Simulation summary

1. TiTe2 (space group Pa-3): PBEsol magnetic moment 0.07 μB/atom
2. O3-type sodium chromium disulfide (space group R-3m), ε<sub>biax</sub> = -3% in the (0001) plane: PBE magnetic moment 0.75 μB/atom
3. Ba4Fe2In2O9 (space group Fmmm): r²SCAN magnetic moment 0.00 μB/atom
4. tetragonal AlNi<sub>2</sub>Si (space group P4/mmm), keeping the Ni<sub>2</sub>GaAl lattice: PW91 magnetic moment 0.00 μB/atom
5. hexagonal CoFe<sub>2</sub>Pd (space group P-6m2): PBE magnetic moment 1.82 μB/atom
6. antiperovskite Co3SnC (space group Pm-3m), +2.4% biaxial strain in the (001) plane, other dimensions held: PBEsol magnetic moment 0.38 μB/atom
7. hexagonal Ni<sub>2</sub>Pd (space group P6<sub>3</sub>/mmc), at 5 GPa: PBEsol magnetic moment 0.48 μB/atom
8. monoclinic ordered K<sub>0.25</sub>Li<sub>0.75</sub>FeF<sub>3</sub> (space group Pm): PBE+U magnetic moment 0.00 μB/atom
9. orthorhombic EuGeIr (space group Pnma): PBE+U magnetic moment 2.36 μB/atom
10. B8 iron(II) oxide (space group P6<sub>3</sub>/mmc), +1.5% uniaxial strain parallel to [11-20]: PBEsol magnetic moment 0.00 μB/atom
11. trigonal S<sub>3</sub>SeSnV (space group P3m1): PBE magnetic moment 0.05 μB/atom
12. orthorhombic CoFe<sub>2</sub>Pt (space group Cmcm): LDA magnetic moment 1.83 μB/atom